{"formula": "CH₂OH(a) → CHOH(a) + H(a) on the Rh(211) facet", "xc": "RPBE//rev-vdW-DF2", "remark": "not checked against measurements", "ΔrE for separately adsorbed species [eV]": -0.38}
{"formula": "the reaction COH* → OH* + C* on Al/Ni-terminated NiAl(110)", "xc": "rev-vdW-DF2", "remark": "not checked against measurements", "ΔrE for separately adsorbed species [eV]": -0.91}